DFT results

Within DFT (r2SCAN), a Zn atom (bonded to 5 O at 1.98 to 2.26 Å) in a-InGaZnO<sub>4</sub> obtained at a quenching rate of 3 K ps⁻¹ (melt-quench model no. 2, without defects) (remark: such values missed their lab check; a learned potential made the glass) is found to have a C_Q(⁶⁷Zn) of 15.4 MHz and an electric-field-gradient (EFG) asymmetry η of 0.76.
Within DFT (r2SCAN), an O atom (neighbours Ga at 1.83 Å (which has 4 O), Ga at 1.92 Å (5 O), Zn at 1.93 Å (5 O)) in amorphous Ga-Zn-O with Ga:Zn = 1:1 (melt-quench model no. 1, without defects) (remark: not checked against measurements; a learned potential made the glass) is found to have an initial-state O 1s binding energy relative to the average for oxygen in the defect-free film of -0.40 eV.
Within rev-vdW-DF2 on r²SCAN+rVV10 geometries, the reaction Si-O + H2 → Si-H + H-O of one molecule with one Si-O bond in Si<sub>40</sub>O<sub>40</sub>N<sub>18</sub>C<sub>10</sub>H<sub>14</sub> model of amorphous SiOCN with 11 at.% hydrogen (attack on Si bonded to 3 O and 1 C, cleaving one typical 1.63 Å bond to O that bridges 2 Si at 160°) (remark: the same calculation in r2SCAN+rVV10 missed its lab check on reaction energies; the glass is a bond-switching model) is found to have a Δ<sub>r</sub>E relative to the infinitely separated molecule and glass, negative if exoergic of 2.18 eV.
Within hybrid DFT (HSE06), a ruthenium atom occupying an yttrium lattice site in YAl<sub>3</sub>N<sub>4</sub> (space group Cm, no. 8) (ordered phase of the alloy) is found to have an emission FWHM at 300 K for hole capture in charge state 0 of 0.55 eV.
the gas-phase dissociation MoMe2 → MoMe + CH3 was studied in ωB97M-V//ωB97X-D3(BJ) (remark: not checked against measurements), where its bond dissociation energy (BDE) at 0 K equals 2.36 eV.
PH3 adsorbed on Si(100)-(2×1), with one H on each dimer atom (1.18 nm² cell) was studied in HSE06-D3(BJ)//r²SCAN+rVV10 (remark: not checked against measurements), where its molecular E<sub>ads</sub>, negative for exothermic adsorption equals -0.31 eV.
Within hybrid DFT (HSE06), a complex of a fluorine atom occupying an oxygen lattice site and a carbon atom occupying a silicon lattice site in α-quartz silica (space group P3<sub>2</sub>21, no. 154) (charge 0, spin 1/2, about C1 symmetry, nucleus: Si with 4 O at 1.61 to 1.64 Å, 2.66 Å from the atom with the most spin) (remark: the isotropic part lacks core polarization) is found to have a ²⁹Si A-tensor principal component of least magnitude of -4.60 MHz, a ²⁹Si principal hyperfine coupling constant (intermediate in magnitude) of -4.82 MHz and a largest-magnitude principal value of the ²⁹Si hyperfine tensor of -9.40 MHz.
An O atom (bonded to 1 In, 1 Ga and 1 Zn at 1.79 to 2.05 Å) in non-crystalline In–Ga–Zn oxide with [In]:[Ga]:[Zn] = 3:2:1 (melt-quench model no. 2, without defects) was studied in r²SCAN with semicore states (remark: such values missed their lab check; a learned potential made the glass), where its C_Q(¹⁷O) equals 5.33 MHz.
Within r²SCAN+rVV10, the reaction AlH* + 2 F* → Al vacancy + AlHF2(g) at a top Al atom (originally bonded to 3 F and 3 O) on fluorinated α-Al<sub>2</sub>O<sub>3</sub> (0001) surface with an F coverage of 10.2 nm⁻² (on a reconstructed surface, cell area 1.37 nm²) (remark: not checked against measurements; a state may be metastable; the starting site has a lower form; the surface has many rebuilt forms, and lower ones may exist) is found to have an energy to desorb the etch product of 4.47 eV.
Within PBEsol on r²SCAN geometries, Li substituting for Ru at the I2 intrinsic stacking fault on (0001) in ruthenium (space group P6<sub>3</sub>/mmc, no. 194) (remark: not checked against measurements; the reference site may not be converged) is found to have a segregation energy at the site closest to the fault plane (negative = bound) of -0.324 eV.
Within r²SCAN+rVV10, HCHO adsorbed on the hydroxylated monoclinic ZrO<sub>2</sub> (-111) surface (4.5 bridging OH/nm²) (coverage 0.75 × 10¹⁴ cm⁻², molecular state) (remark: a bond of the surface opens) is found to have a sum of the net atomic Bader charges over the adsorbate of -0.14 e and an adsorbate-induced shift of the vacuum level of -0.09 eV.
the gas-phase dissociative electron attachment e⁻ + SiF3(hfac) → SiF3 + hfac⁻ (hfac: hexafluoroacetylacetonato) was studied in PBE0-D3(BJ)//ωB97X-D3(BJ) (remark: not checked against measurements), where its thermochemical threshold E<sub>th</sub>(0 K) equals 0.46 eV.
Within HISS, an O vacancy holding one H in amorphous In-Ga-Zn oxide (In:Ga:Zn = 2:1:2) (remark: a learned potential made the glass; not checked against measurements) is found to have a SD over sites of the vacancy-filling reaction energy per H atom, H<sub>2</sub> gas as source, charge 0 before and +1 after filling, E<sub>F</sub> = E<sub>CBM</sub> of 0.29 eV and a SD over sites of the vacancy-filling reaction energy per H atom, H<sub>2</sub> gas as source, charge +2 before and +1 after filling, E<sub>F</sub> = E<sub>CBM</sub> of 0.60 eV.
Within HISS + one-dimensional multiphonon theory with HSE06 coupling, a cobalt atom occupying a silicon lattice site in 4H-silicon carbide (at the h site of Si, total magnetic moment 4 μ_B for q = -1 and 3 μ_B for q = -2) (remark: the spin is unsure; other routes probably dominate; such values missed their lab check badly, and real capture can be far faster) is found to have an electron capture cross-section σ<sub>n</sub> at 300 K via direct multiphonon emission, defect charge q = -1 before capture of 1.6e-24 cm².
Within DFT (r2SCAN), a Ga atom (bonded to 4 O; 2.95 Å from the defect) at interstitial H (charge -1; as a hydroxyl; nearest metals Zn at 2.5 Å, Ga at 2.5 Å, In at 2.8 Å, Zn at 2.8 Å and In at 3.0 Å) in non-crystalline In–Ga–Zn oxide with [In]:[Ga]:[Zn] = 2:2:1 (remark: not checked against measurements; a learned potential made the glass; metals trap two of the electrons, and in HSE06 such forms are almost never as stable as charge +1; without the cell's charged background, about 0.2 eV higher per unit of positive charge; with the core hole its sign may differ) is found to have an initial-state Ga 1s binding energy relative to the average for gallium in the defect-free film of -0.13 eV and an initial-state ΔBE(Ga 1s) vs. the same atom without the defect of 0.08 eV.
A silicon atom occupying a nitrogen lattice site in w-aluminum nitride was studied in r²SCAN with HSE06 band edges (remark: an unsure finite-size correction; may be too deep; the host's gap may be too narrow; this method missed its lab check), where its (5+/3+) CTL above the VBM equals 1.43 eV, its (5+/3+) CTL below the CBM equals 4.17 eV, its (3+/2+) CTL above the VBM equals 1.46 eV and its (3+/2+) CTL below the CBM equals 4.14 eV.
Within r²SCAN ΔSCF, a Pt atom (bonded to 1 O at 2.00 Å and 9 Pt at 2.72 to 2.86 Å; in the electrode's outer plane) in a stack of Pt(111)/amorphous SiO<sub>2</sub>/Pt(111) stack (remark: atoms' shifts narrowly missed their lab check; one small model of the interface; the stack has a lower, rebuilt form) is found to have an E<sub>B</sub>(Pt 4f) − mean E<sub>B</sub>(Pt 4f, electrode interior) of 0.35 eV.
Sc on Si's site in beta-Si3N4 (space group P63/m) (charge -1, no free-carrier scattering, 1e20 defects/cm³, averaged over directions) was studied in r²SCAN + T-matrix and Boltzmann transport (remark: this method missed its lab check on dopants that give free carriers; this method makes the pure crystal's conductivity far too high), where its κ<sub>L</sub> (300 K, defect mass perturbation only) equals 176 W/(m·K).
the reaction CuI* + B* → Cu* + BI* on Cu(111) was studied in RPBE//rev-vdW-DF2 (remark: this method puts whole depositions too far uphill), where its ΔE of reaction with adsorbates at infinite separation equals -0.59 eV.
the V_W–H_ad complex (V = vanadium) in free-standing ML 2H-WSe<sub>2</sub> was studied in hybrid DFT (HSE06) (remark: the same atoms are lower as another defect; a hybrid suits the metal reservoir poorly; a lower bound, as the guest's own compounds aren't counted; not checked against measurements), where its formation energy E<sub>f</sub> (q = 0, W-rich, μ_V from bcc V, μ_H from H<sub>2</sub> gas) equals 0.36 eV and its formation energy E<sub>f</sub> (q = 0, Se-rich, μ_V from bcc V, μ_H from H<sub>2</sub> gas) equals -1.58 eV.
A molybdenum interstitial in wurtzite zinc oxide was studied in r²SCAN with HSE06 band edges (remark: a lower state may be missing; the guest may have taken a host atom's site; less sure for a partly filled d or f shell; an unsure finite-size correction; the host's gap may be too narrow), where its (6+/5+) CTL above the VBM equals 0.55 eV and its (6+/5+) CTL below the CBM equals 1.99 eV.
the gas-phase dissociation GeCl3(NEtMe)⁺ → GeCl2(NEtMe) + Cl⁺ was studied in ωB97M-V//ωB97X-D3(BJ) (remark: not checked against measurements; the ion is at best metastable), where its dissociation energy (T = 0 K) equals 8.43 eV.
the reaction Zr(OH)<sub>4</sub>(g) → Zr(OH)<sub>3</sub>(g) + OH(g) was studied in CCSD(T)//ωB97X-D3(BJ) (remark: not checked against measurements), where its bond dissociation energy (BDE) at 0 K equals 5.42 eV.
SrNi<sub>2</sub>Ge (space group P6<sub>3</sub>/mmc, no. 194) was studied in LAK (remark: not checked against measurements), where its total Fermi surface area, summed over both spins equals 28.1 Å⁻², its mean Fermi velocity v<sub>F</sub> equals 6.24 ×10⁵ m/s and its Fermi-level DOS per atom equals 0.548 states/(eV atom).
Diffusion of interstitial copper in rutile tin dioxide (path: the lowest for long-range travel along one line, charge +1) was studied in DFT (r2SCAN) (remark: not checked against measurements), where its energy barrier to migration with the cell volume changed hydrostatically by -1.5% equals 0.036 eV, its energy barrier to migration with the cell volume changed hydrostatically by +1.5% equals 0.091 eV, its hopping barrier for (001) biaxial strain of -2% equals 0.015 eV, its hopping barrier for (001) biaxial strain of +2% equals 0.121 eV, its migration energy at -1% strain under uniaxial stress along [100], most favorable orientation equals 0.060 eV and its migration energy at +1% strain under uniaxial stress along [100], most favorable orientation equals 0.071 eV.
an adlayer of iPr-amd on Al/Co-terminated CoAl(110) (1.6 nm² cell, iPr-amd: N,N'-diisopropylacetamidinate) was studied in rev-vdW-DF2 (remark: not checked against measurements), where its integral formation energy per adsorbate at 1.3 nm⁻² coverage, vs. CH<sub>4</sub>(g), NH<sub>3</sub>(g) and H<sub>2</sub>(g) equals 5.15 eV and its integral formation energy per adsorbate at 1.9 nm⁻² coverage, vs. CH<sub>4</sub>(g), NH<sub>3</sub>(g) and H<sub>2</sub>(g) equals 5.38 eV.
A bromine atom occupying an oxygen lattice site in monoclinic hafnia (space group P2<sub>1</sub>/c, no. 14) (at the O site with 3 Hf neighbors (average distance 2.08 Å), spin moment 1 μB in the +2 charge state and 0 μB in the +1 charge state) was studied in hybrid DFT (HSE06) (remark: it has rearranged away from the named sites; one charge is never the lowest (negative U); the host also self-traps holes; such energies were too low in their lab check), where its vertical absorption energy for exciting a valence band electron to the defect at charge +2 equals 2.10 eV.
Within RPBE//rev-vdW-DF2, N(CH<sub>3</sub>)<sub>3</sub>* dissociation to CH<sub>3</sub>N(CH<sub>2</sub>)CH<sub>3</sub>* + H* at the (110) surface of tungsten is found to have an E<sub>a</sub> from the adsorbed reactant of 0.70 eV and an apparent activation barrier, referenced to the gas-phase reactant of 0.52 eV.
Within transition-state theory with Eckart tunneling on r²SCAN-D4//ωB97X-D3(BJ), the gas-phase reaction Al(CH3CH(CH3)O)(CH3)2 + Si(OH)(CH3)(OSiH3)2 → Al(OSi(CH3)(OSiH3)2)(CH3CH(CH3)O)(CH3) + CH4 (second reactant: a molecular model of a silanol beside a methyl; surface modeled: a low-k organosilicate) (remark: not checked against measurements; overstated, as the saddle lies below the reactants) is found to have a base-10 logarithm of the limiting high-pressure rate constant k<sub>∞</sub> in cm³ molecule⁻¹ s⁻¹ at 100 °C of -11.9, a base-10 logarithm of the limiting high-pressure rate constant k<sub>∞</sub> in cm³ molecule⁻¹ s⁻¹ at 200 °C of -13.3, a base-10 logarithm of the limiting high-pressure rate constant k<sub>∞</sub> in cm³ molecule⁻¹ s⁻¹ at 300 °C of -14.2 and a base-10 logarithm of the limiting high-pressure rate constant k<sub>∞</sub> in cm³ molecule⁻¹ s⁻¹ at 400 °C of -14.7.
Within DD-PBE0, Cl occupying the oxygen site in amorphous 1:1:2 In-Ga-Zn oxide (O site, original bond lengths Zn–O 1.98 Å, In–O 2.11 Å, Zn–O 2.13 Å, In–O 2.21 Å) (remark: a learned potential made the glass; not checked against measurements; one site in one model) is found to have a (+/-) CTL below the CBM of -1.04 eV.
4H-SiC (P63mc) at a substitutional Ge doping level of 3.8×10²⁰/cm³ (0.781% of C lattice sites) (periodically repeated neutral dopants, k site coordinated by 4 Si, r2SCAN lattice constants of the pristine host, site symmetry 3m, no SOC) was studied in DFT (r2SCAN) (remark: not checked against measurements; another form is close in energy, and other methods may prefer it), where its number of free charge carriers in the host bands per impurity atom equals 0.00.
The reaction PH3(g) → PH2* + H* (dissociative adsorption) at the two atoms of one dimer (bare Si and bare Si) on bare Si(001)-2×1 surface with one P atom buried just below the reaction site (slab model with a 2.36 nm² lateral cell) was studied in transition-state theory on r²SCAN+rVV10 (remark: this method missed its lab check on barriers), where its log₁₀ of the rate of crossing the barrier from the gas, per free site, in s⁻¹, at p = 1 Torr and T = 800 °C equals 4.7 and its log₁₀ of the rate of crossing the barrier from the gas, per free site, in s⁻¹, at p = 1 Torr and T = 1000 °C equals 4.4.